Compound, Space group, System, Functional, HSE06-D4 adsorption energy of CO [eV]
CuHfPt2, Pmmn, (001) face, the study of adsorption in HSE06+D4 (starting from r2SCAN's structures), -1.02
Ge3La2LiNi4, P-4m2, (112) face, the study of adsorption in HSE06+D4 (starting from r2SCAN's structures), -1.887